gaseous MnCp(CO)(SMe2)⁺, sextet, cation of: carbonyl(cyclopentadienyl)(dimethyl sulfide)manganese by PBE0-D3(BJ)//ωB97X-D3(BJ) (remark: a ground state's spin is unsure) -> E_el(quartet) − E_el(sextet) 0.09 eV